Computed values

When Tc5BeSi2 [#140] is calculated with DFT-r2SCAN, the cell volume per atom is 13 Å^3/atom.
We ran r2SCAN+rVV10 on Na2Ca(O2)2 [#71] and found that its magnetic moment is 0.0 μB per atom.
We ran DFT-r2SCAN on the (010) surface of VB4 [Pnnm] and found that its E_surf is 2.8 J m-2.
When UCo [#199] is calculated with r2SCAN, quasi-harmonic to first order, the average linear CTE at 300 K (r2SCAN) is 8.8 ppm/K, the average linear thermal expansion coefficient from 300 to 1000 K calculated with r2SCAN is 9.0 ppm/K, the average Grüneisen parameter at 300 K (r2SCAN) is 2.07 and the isochoric temperature derivative of pressure at 300 K from r2SCAN is 5.54 MPa/K.
We ran DFT-r2SCAN on Sn3GeO8 [Immm] and found that its maximum directional lattice thermal conductivity at 300 K from the Boltzmann transport equation with r2SCAN is 34.53 W m-1 K-1 and its ratio of lattice thermal conductivity to coefficient of linear thermal expansion at 300 K (r2SCAN) is 5.92 MW/m.
When Co3IrGe3Sb6Te3 [#148] is calculated with DFT-r2SCAN, the formation enthalpy is -0.2 eV per atom.
When Mg2RhAg [#225] (wavelength: 633, thickness: 10) is calculated with PBEsol, from the optical spectrum, the free-carrier plasma energy is 6.57 eV.
When Ti3WC4 [#139] is calculated with DFT-r2SCAN, the magnetic moment is 0.0 μB per atom.
We ran r2SCAN+rVV10 on Cs5SnP3 [#14] and found that its theoretical band gap is 1.0 eV.
We ran DFT-r2SCAN on the (041) facet of NdCrB4 [#55] and found that its work function φ is 3.7 eV.
We ran r2SCANh, of the electrons alone, at long wavelengths on Zn2Ge2AsP3 [#5] and found that its refractive index anisotropy (Δn) is 0.042 and its refractive index n is 3.200.
When PtRhTe3 [#186] is calculated with r2SCAN+D3, the incompressibility is 76 GPa.
When Ba2CuTaO6 [#225] is calculated with r2SCAN+U, the theoretical Kane energy at the minimum direct band gap is 0.00 eV, the theoretical absorption onset offset E_onset − E_g is 0.14 eV, the birefringence Δn at 589 nm is 0.037 and the RI at 589 nm is 1.38.
We ran DFT-r2SCAN on CuTa2O6 [#14] and found that its shear modulus G is 79 GPa and its tensile modulus is 208 GPa.
We ran MPB, on r2SCAN with the gap of HSE06 on scheelite-type HfSiO4 [I41/a] and found that its short-wavelength limit of anomalous group-velocity dispersion in a waveguide is 489 nm.
We ran DFT-r2SCAN on Sn4As3 [#166] and found that its second-largest principal plasma energy ħω_p as a fraction of the largest is 1, its planar-surface α_s is 28 %, its visible light transmittance of a film 10 nm thick is 8 %, its quasi-static Q_LSPR (−ε_1/ε_2) at 800 nm is 0.00, its reflectance R at λ = 800 nm is 73 % and its reflectance difference between polarizations at 800 nm is 2 points.
We ran r2SCAN+U on Mn2TiO6 [#162] and found that its α_V/3 (r2SCAN+U, full QHA, 300 K) is 6.3 ppm/K, its percentage of the positive CTE contribution offset by negative-Grüneisen modes at 300 K (r2SCAN+U) is 0.00 % and its κ_lat/α_linear (300 K, r2SCAN+U) is 2.63 MW/m.
When MgIn2GeN4 [#82] (temperature: 300, grain: 20) is calculated with r2SCAN+rVV10, the c-axis lattice thermal conductivity at 300 K from the Boltzmann transport equation with r2SCAN is 43.48 W m-1 K-1.
When HfMo6S8 [R-3] is calculated with DFT-r2SCAN, the mass density is 6.45 g/cm^3, the energy relative to competing phases is 44 meV/atom and the atomization energy per atom is 5.15 eV per atom.
We ran DFT-r2SCAN on CuBe3Al2 [#194] and found that its ω_log is 35.1 meV, its λ_L (clean limit, r2SCAN) is 43 nm, its r2SCAN superconducting coherence length in the clean limit is 1561 nm and its r2SCAN product λ⟨ω²⟩ of EPC constant and mean square phonon frequency is 768 meV².
We ran DFT-r2SCAN on LiCu [R-3m] and found that its mass density is 4.20 g/cm^3, its energy relative to competing phases is 31 meV/atom, its atomization energy per atom is 2.74 eV per atom and its density of states at the Fermi energy is 0.32 per eV per atom.
We ran DFT-r2SCAN on InGaVO4 [#160] and found that its incompressibility is 174 GPa.
We ran DFT-r2SCAN on Al2GeS [#122] and found that its maximum directional lattice thermal conductivity at 300 K from the Boltzmann transport equation with r2SCAN is 17.40 W m-1 K-1.
When CaRu2O6 [#162] is calculated with DFT-r2SCAN, the magnetic moment is 0.0 μB per atom.
When Hg3CdO4 [#215] is calculated with DFT-r2SCAN, the formation enthalpy is -0.4 eV per atom.
We ran r2SCAN+rVV10 on Rb2MgGeTe4 [#5] and found that its magnetic moment is 0.0 μB per atom.
When Co2NiGaSn2 [#65] is calculated with DFT-r2SCAN, the shear modulus G is 63 GPa and the tensile modulus is 162 GPa.
When ScAl2MoO6 [R-3m] is calculated with r2SCAN+U, the formation enthalpy is -3.1 eV per atom.
When K2CuZnSb2 [#187] is calculated with r2SCAN+rVV10, the shear modulus G is 17 GPa and the tensile modulus is 44 GPa.
When Cs2Te2S [#62] is calculated with DD-RSH-CAM with spin-orbit coupling, the theoretical DD-RSH-CAM direct–fundamental gap difference E_g,dir − E_g is 0.00 eV.
When KCa3GaAl2Ge3O14 [#8] is calculated with r2SCAN+rVV10, the energy relative to competing phases is 61 meV/atom and the atomization energy per atom is 5.58 eV per atom.
When Hf2BeSi [#38] is calculated with DFT-r2SCAN, the mass density is 10.06 g/cm^3, the energy relative to competing phases is 6 meV/atom, the atomization energy per atom is 5.94 eV per atom and the density of states at the Fermi energy is 0.48 per eV per atom.